Simulation summary

FeV in Imma | PET-OMat-S (machine-learned potential) | E_form: -0.09 eV atom⁻¹
Sr2Ru4CuSb3 in P-4m2 | HSE | electronic DOS in a window of about ±0.2 eV centered on the Fermi energy: 0.350 states/eV per atom
Ba₂MnO₂SSeZn in P3m1, treated as non-magnetic | r²SCAN | energy referenced to the solution from a ferromagnetic initial guess: 3058 meV per Mn atom
C₄S₂Sc₈SeTe in Imm2 | SG4 (remark: doubtful: it includes the strain energy of another functional's geometry) | E_form: -1.19 eV atom⁻¹
Mo₈NbTa in P4/m, +1% biaxial strain parallel to (100), zero out-of-plane strain | CHGNet 0.3.0 (machine-learned potential) | energy difference ΔE with respect to the unstrained lattice: 4.948 meV/atom | mean biaxial stress (tension positive): 4.574 GPa
Sb4SeS2 in R-3m | r2SCAN+SOC (remark: doubtful: it includes the strain energy of another functional's geometry) | E_form: -0.14 eV atom⁻¹
hcp zirconium | SCAN | calculated energy band gap: 0.00 eV; vs lab value: band gap 0 eV (hexagonal, a metal, no gap)
CoNbRh₂ in P4/mmm | RPA@r2SCAN (remark: doubtful: it includes the strain energy of another functional's geometry) | E_form: -0.37 eV atom⁻¹